{"formula": "K2CuCoH6", "case": "(11-20) film, about 11 Å thick (on the ordered crystal's own axes), with Br for the outermost H", "xc": "MS1", "valence band maximum below the vacuum level [eV]": 5.59}
{"formula": "LaAuSTe", "sg": "R-3m", "case": "sheet, 2L", "xc": "HSE06+D3(BJ)", "valence band maximum below the vacuum level [eV]": 5.22}
{"formula": "Mg2Cd2ZnS5", "sg": "Imm2", "case": "(100) surface, 8.0 Å film", "xc": "HSE12s+SOC", "valence band maximum below the vacuum level [eV]": 6.82}
{"formula": "(10-10) NaICl2 surface", "sg": "P63/mmc", "case": "3.8 Å thick film", "xc": "DFT-PBEsol", "valence band maximum below the vacuum level [eV]": 5.90}
{"formula": "(1 0 0) K2HOBr surface", "sg": "P21/m", "case": "6.3 Å thick film", "xc": "PBE0@PBE", "valence band maximum below the vacuum level [eV]": 6.20}
{"formula": "(11-20) RbMnVBr6 surface", "sg": "P312", "case": "10.0 Å thick film", "xc": "vdW-DF-cx", "valence band maximum below the vacuum level [eV]": 5.34}
{"formula": "Mg2BrI3", "sg": "Pm", "case": "sheet, 2L", "xc": "HSEsol", "valence band maximum below the vacuum level [eV]": 7.01}
{"formula": "(0 1 0) Na3HoCl6 surface", "sg": "P21/c", "case": "3.6 Å thick film", "xc": "HSE03", "valence band maximum below the vacuum level [eV]": 7.39}
{"formula": "(0 1 0) BaAg2Te2 surface", "sg": "Pnma", "case": "9.2 Å thick film", "xc": "DFT (LDA)", "valence band maximum below the vacuum level [eV]": 4.49}
{"formula": "Mg2VI6", "sg": "C2/m", "case": "sheet, 2L", "xc": "HSE06+D3(BJ)", "valence band maximum below the vacuum level [eV]": 6.41}
{"formula": "SbAt3", "sg": "R-3", "case": "sheet, 1-layer", "xc": "r²SCAN+D3(BJ)", "valence band maximum below the vacuum level [eV]": 5.87}
{"formula": "(11-20) CdZnSe2 surface", "sg": "R3m", "case": "10.3 Å thick film", "xc": "DFT-HSE06", "valence band maximum below the vacuum level [eV]": 6.29}